Ti2Ni3Cu (space group P-3m1), neutral Ni-on-Ti antisite, 36-atom cell
functional: LDA
remark: doubtful: a reported test of magnetic order or of stability may not show what is said of it
DOS within ~0.4 eV of EF: 0.821 states/eV per atom

Y13PbAs7Sb7 (space group R3)
functional: rev-vdW-DF2
DOS within ~0.4 eV of EF: 0.237 states/eV per atom

Hf3ZrC2Sn2 (space group P3m1), neutral C vacancy (V_C) (next to 3 Hf and 3 Zr), supercell size: 32 atoms
functional: optPBE-vdW
DOS within ~0.4 eV of EF: 0.443 states/eV per atom

Rh5Al (space group Cmmm)
functional: r2SCAN
DOS within ~0.4 eV of EF: 1.077 states/eV per atom

Zr8C4O3 (space group C2/m), neutral O vacancy (V_O) (site 1 of 2), supercell size: 30 atoms
functional: GAM
DOS within ~0.4 eV of EF: 0.339 states/eV per atom

Ti2CoZn (space group P4/mmm), Ni-for-Zn substitution (Ni_Zn), sublattice concentration 1/8
functional: r2SCAN+rVV10
DOS within ~0.4 eV of EF: 0.820 states/eV per atom
degree of spin polarisation around EF: 41.63 %
total spin magnetic moment of the cell: 9.862 μ_B
highest spin moment of any atom: 1.477 μ_B

CaPd3Al2 (space group P6/mmm)
functional: LDA
remark: doubtful
DOS within ~0.4 eV of EF: 0.269 states/eV per atom

ZrTaNb2 (space group P4/mmm), W-for-Nb substitution (W_Nb), 25% W substitution
functional: PBEsol
DOS within ~0.4 eV of EF: 1.390 states/eV per atom

Ag3Cu2 (space group R-3m), Zn-for-Cu substitution (Zn_Cu) (next to 3 Ag and 9 Cu), sublattice concentration 1/16
functional: PBEsol
DOS within ~0.4 eV of EF: 0.296 states/eV per atom

PdTe (space group R-3m)
functional: mBEEF
DOS within ~0.4 eV of EF: 0.484 states/eV per atom

Zr5Ge3N (space group P63/mcm), Hf-for-Zr substitution (Hf_Zr) (8-fold site), 5% Hf substitution
functional: PBEsol
DOS within ~0.4 eV of EF: 0.455 states/eV per atom

Y2Pt3Cu (space group P63/mmc), La-for-Y substitution (La_Y), sublattice concentration 1/12
functional: r2SCAN
DOS within ~0.4 eV of EF: 0.408 states/eV per atom

TaPd9Sb2 (space group P4/mmm), Zn-for-Pd substitution (Zn_Pd) (site 1 of 4), 11.1% Zn substitution
functional: r2SCAN
DOS within ~0.4 eV of EF: 0.742 states/eV per atom

VPd6CuAu (space group Cm)
functional: HSE06
DOS within ~0.4 eV of EF: 0.400 states/eV per atom
degree of spin polarisation around EF: 1.12 %
highest spin moment of any atom: 1.752 μ_B

scandium telluride (ScTe) (space group P6_3/mmc), sodium substitutional on scandium, 1-in-16 replacement
functional: AM05
DOS within ~0.4 eV of EF: 0.630 states/eV per atom

Ba2MgAu4Zn3 (space group P-4m2)
functional: r2SCAN+D3(BJ)
DOS within ~0.4 eV of EF: 0.490 states/eV per atom

skutterudite SrPt4Ge12, Si-for-Ge substitution (Si_Ge), 8.33% Si substitution
functional: r2SCAN+SOC
DOS within ~0.4 eV of EF: 0.445 states/eV per atom

TiTa2W8 (space group C2/m)
functional: LDA
DOS within ~0.4 eV of EF: 0.538 states/eV per atom

tetra-auricupride (AuCu), Ge-for-Au substitution (Ge_Au), 25% Ge substitution
functional: r2SCAN+SOC
DOS within ~0.4 eV of EF: 0.301 states/eV per atom

Ca5Cu2In (space group Fmmm), Ga-for-In substitution (Ga_In), sublattice concentration 1/4
functional: r2SCAN
DOS within ~0.4 eV of EF: 0.615 states/eV per atom

VCo3Si5 (space group I-4m2), neutral V-on-Co antisite (next to 8 Si), 36-atom cell
functional: PBEsol
DOS within ~0.4 eV of EF: 0.425 states/eV per atom

Fe4Pt2Pd5Ni5 (space group Cm)
functional: PBEsol
DOS within ~0.4 eV of EF: 0.941 states/eV per atom
degree of spin polarisation around EF: -56.99 %
Hill-averaged shear modulus GH: 92.56 GPa
VRH-averaged elastic modulus E: 243.1 GPa
highest spin moment of any atom: 3.180 μ_B
Poisson's ratio (Voigt–Reuss–Hill average): 0.313

TiAgAl2 (space group P4mm), neutral Al vacancy (next to 8 Al and 4 Ti), 32-atom cell
functional: r2SCAN
DOS within ~0.4 eV of EF: 0.573 states/eV per atom

GaAl2B2P2N3 (space group Cm)
functional: PBEsol
DOS within ~0.4 eV of EF: 0.102 states/eV per atom